Computed values

GGA-PBEsol run on TaPt2 (Pnma), (001) surface, 4.3 Å film finished: electronic DOS in a window of about ±0.2 eV centered on the Fermi energy = 0.600 states/eV per atom
MACE-MPA-0 (machine-learned potential) run on cubic GaInLaY (F-43m) finished: arithmetic mean of the Voigt and Reuss shear moduli = 20.05 GPa, VRH-averaged elastic modulus E = 53.54 GPa, stiffness matrix element C11 = 69.51 GPa, stiffness matrix element C12 = 46.47 GPa, stiffness matrix element C44 = 29.05 GPa, Poisson's ratio ν_H in the Hill approximation = 0.335